DFT results

r2SCAN run on Be6PbGe5P12 in C2 finished: modulus of rigidity = 66 GPa, elastic modulus (E) = 157 GPa
r2SCAN+rVV10 run on TcGa31Sn8Sb16Te7I in Cm finished: ρ_calc = 5.53 g/cm3, decomposition energy ΔE_d (compound minus competing phases) = 92 meV atom⁻¹, E_coh per atom = 3.13 eV/atom
PBE0 run on Si2AsPCl2 in P21 finished: calculated bandgap = 3.85 eV
r2SCAN run on Li4Sr2CaSi2N6 in C2/m finished: modulus of rigidity = 69 GPa, elastic modulus (E) = 164 GPa
G0W0 with spin-orbit coupling run on ordered Hg0.6Zn0.4BeTe2 in I-4 finished: calculated bandgap = 2.13 eV
r2SCAN+rVV10 run on AgAlO2 in Pna2_1 finished: ρ_calc = 5.50 g/cm3, decomposition energy ΔE_d (compound minus competing phases) = 103 meV atom⁻¹, E_coh per atom = 5.27 eV/atom
r2SCAN run on Ba4Ge3O10 in C2/c finished: modulus of rigidity = 26 GPa, elastic modulus (E) = 67 GPa
r2SCAN run on Eu3F7 in P6_3/m (remark: the magnetic order is undecided) finished: max. atomic moment = 6.48 Bohr magnetons, saturation magnetization = 1.38 T, Fermi-level spin polarization magnitude = 100 %, FM stabilisation energy against the most favourable competing order = 1 meV per magnetic atom